DFT-HSE06 predicts that Sn$_2$AsS (R$\bar{3}$m, no. 166) has a volume of 24 Å³ per atom.

HISS predicts that Sr2Sb5As (Cm) has an electron effective mass of 0.20 electron masses.